First-principles data

At the HSEsol level, Au₂Lu₂MgSe₅ in P3m1 shows a high-frequency dielectric constant of 5.52, a wavenumber of the lowest optical phonon at the Γ point of 8 cm-1 and a wavenumber of the highest vibrational mode at the Brillouin zone center with TO–LO splitting of 323 cm-1. At the rev-vdW-DF2 level, LiZr2N2Cl2 in R-3m shows a crystal density of 4.27 g/cm³ and a N(EF) of 0.39 per eV per atom. According to G0W0 from r²SCAN, BaCeN2 in R-3m (start: r²SCAN, carriers: electrons) has a G0W0 electron effective mass along the lightest direction of 0.27 m0, a me* (G0W0, heaviest direction) of 0.32 m0, an assured DOS mass md* for electrons from G₀W₀ of 0.68 m0, an electron complexity factor (G0W0) of 3.7 and an assured Fermi surface complexity factor for electrons from G0W0 of 3.7. At the a learned potential level, B₈Hf₃SnTi₂ in P6̄m2 (pair: Hf Ti) shows a minimum ΔE_swap for one atom pair (MLIP energies and geometries, no DFT relaxation) of 0.14 eV and a machine-learned potential energy difference, lowest competing ordering minus the given structure, in cells relaxed by that potential and not by DFT (smallest cells, or any size if clearly below that structure) of -12 meV atom⁻¹. According to Boltzmann equation in r²SCAN, In₆MoO₁₂ in R3̄ (temperature: 300) has a r2SCAN BTE lattice thermal conductivity at 300 K, averaged over x, y and z of 2.10 W/mK, a κ_lat along the lowest-conductivity axis (T = 300 K, BTE, r²SCAN) of 1.97 W/mK, a ratio of largest to smallest principal lattice thermal conductivity at 300 K from the phonon Boltzmann equation at the r²SCAN level of 1.21, a mode-averaged phonon linewidth normalized by frequency at 300 K with the r2SCAN meta-GGA of 6.0 % and a proportion of the phonon thermal conductivity due to interband tunnelling at 300 K in r2SCAN of 36 %. At the PBEsol level, AsGeTi in P4/nmm shows a G-modulus of 90 GPa and an elastic modulus of 219 GPa. At the r²SCAN+rVV10 level, a (101̄1)-oriented Ge₂In₇P₇ surface in R3m shows a surface energy of 1.0 J/m². According to r2SCAN, a (0 0 1)-oriented Mn₂Si surface in P4/nmm has a surface energy of 1.3 J/m².